Formula	Symmetry	System	Method	Remark	Orientationally averaged κ_ph at T = 900 K from the BTE with HSE06 force constants [W/(m K)]	Smallest principal value of the HSE06 BTE lattice thermal conductivity tensor at 900 K [W/(m K)]	max/min LTC anisotropy at 900 K (DFT-HSE06 + BTE)
ordered Sc1.5In0.5N	P63/mmc, no. 194	temperature: 900	Boltzmann equation in the hybrid HSE06	without scattering by electrons; metallic, and in good metals electrons carry most of the heat; the lattice part leaves out scattering by electrons, so may be too high	4.10	2.31	2.17